Calculations on Ga on P's site in zinc-blende InP in F-43m (net spin 0 μB at charge +4 and 1 μB at charge +3, in a metastable form at charge +3) with r2SCAN + one-dimensional multiphonon theory with HSE06 coupling (remark: it has rearranged away from the named sites; one charge is never the lowest (negative U); such values missed their lab check badly, and real capture can be far faster) yield a direct multiphonon-emission cross section for valence-band hole capture at 300 K, q = +3 of 1.8e-19 cm².
With r2SCAN+rVV10, we obtain for the reaction Hf* + 4 F* + 3 SiCl4(g) → Hf vacancy + HfFCl3(g) + 3 SiFCl3(g) at a top Hf atom (originally bonded to 6 F) on a-HfOF<sub>2</sub> (1.39 nm^2 surface supercell) (remark: this method missed its lab check on which materials etch; one site of one small amorphous model) an energy of the overall reaction per atom removed of 1.88 eV.
Calculations on atomic bromine adsorbed as a layer on Al-terminated Al<sub>3</sub>Ta(110) (cell cross-section 1.4 nm^2) with optB88-vdW//rev-vdW-DF2 (remark: not checked against measurements; the surface itself rearranges; at best metastable in rev-vdW-DF2; may be far too high, as forms that rebuild the surface were set aside) yield an E<sub>f</sub> per adsorbate at 9.3 nm⁻² (average, referenced to Br<sub>2</sub>(g)) of -1.78 eV.
Calculations on the gas-phase dissociative electron attachment e⁻ + PH2(OSiMe3) → PH(OSiMe3) + H⁻ with ωB97M-V//ωB97X-D3(BJ) (remark: not checked against measurements) yield a reaction threshold energy from thermochemistry at 0 K of 2.49 eV.
With r2SCAN+rVV10, we obtain for SiH(NMe2)3 adsorbed on a free monolayer of MoS2 (coverage 0.72 per nm², intact) an E<sub>def</sub>,surf of 0.00 eV, a deformation energy of the adsorbate of 0.03 eV, an interaction energy between the distorted adsorbate and distorted surface of -0.61 eV and a dispersion component of the adsorption energy from the nonlocal correlation functional of -0.50 eV.
With r2SCAN, we obtain for substitutional Pb solute on the Pt site at a coherent (111) twin boundary in Pt in No. 225 a Bader charge on Pb at the site closest to the fault plane of 0.95 e, a d<sub>NN</sub>(Pb), site closest to fault plane of 2.828 Å, a QTAIM charge of Pb at a site remote from the fault of 0.97 e, a distance between Pb and its closest neighboring atom, far from the fault of 2.819 Å and a relaxation volume Ω<sub>rel</sub> in the bulk-like region distant from the fault of 6.8 Å^3.
With harmonic transition-state theory on r2SCAN+rVV10//rev-vdW-DF2, we obtain for the surface reaction AlH<sub>2</sub>* → AlH* + H* on the Al-terminated γ-TiAl(110) surface (remark: the same calculation in rev-vdW-DF2 missed its lab check on barriers; no saddle was found on the path; the slab's lower magnetic state isn't used) a log10(k<sub>f</sub>/s⁻¹) at 200 °C of 13.0, a log10(k<sub>f</sub>/s⁻¹) at 300 °C of 13.1, a log10(k<sub>f</sub>/s⁻¹) at 400 °C of 13.1 and a log10 of the reverse rate constant in s⁻¹ at 300 °C, per site at unit coverages of 7.5.
With HSE06+rVV10 on r2SCAN+rVV10 geometries, we obtain for lone Mg atom on a substrate-free pristine hexagonal bilayer SiO<sub>2</sub> membrane (landing site, 84 atoms in the sheet supercell) a HOMO energy relative to the vacuum level on the atom's side of -4.98 eV and an ε<sub>LUMO</sub> relative to E<sub>vac</sub> on the atom's side of -2.28 eV.
With HSE06, we obtain for Zr migration by the vacancy mechanism in bixbyite In2O3 in Ia-3 (path: the lowest for long-range travel, on In's site, paired with a vacancy of In, charge -2) (remark: a rival form or path lies close; not checked against measurements) a minimum eigenvalue of ΔP<sub>ij</sub> = P<sub>ij</sub>(saddle) − ⟨P<sub>ij</sub>(ground state)⟩, averaged over orientations, P being the elastic dipole tensor (positive for expansion) of -12.0 eV, a middle principal value of the elastic dipole difference between the transition state and the orientational average of the ground state, positive for expansion of 1.6 eV and a highest principal value of the activation elastic dipole tensor (saddle point minus orientation-averaged ground state, positive for expansion) of 4.7 eV.
With LAK, we obtain for Y<sub>3</sub>Tl<sub>5</sub> in No. 63 (r2SCAN-relaxed structure, b < a < c) an average Fermi velocity of 5.08 ×10⁵ m/s.
Calculations on OH-terminated amorphous InGaZnO<sub>4</sub> (restructured, HCl uptake of 0.9 molecules nm⁻²) (1.16 nm^2 surface supercell) with r2SCAN+rVV10 (remark: a rebuilt layer, which a real surface needn't reach; from a provisional projection; one patch of a glass that a learned potential made) yield a mean ICOHP per Cl-In bond, added Cl with 1 In neighbors of -5.36 eV and a ⟨ICOBI⟩(Cl–In), added Cl, CN_In = 1 of 0.72.
Calculations on the third transition state in the aqueous oxidation of the Ge-Si bond of Ge(OSiH3)3-SiH3 (a cluster model of SiGe under its native oxide) by peracetic acid (3 further explicit waters, etchant at 1 mol/L, multistep oxidation; at this point: 2 Ge-O bonds form and O-O breaks) with ωB97M-V/SMD//B3LYP-D4 yield an IAO partial charge of the central Ge of 0.92 e, an intrinsic atomic orbital (IAO) charge of the departing silicon of 1.02 e and a WBI of the forming Ge–O bond of 0.26.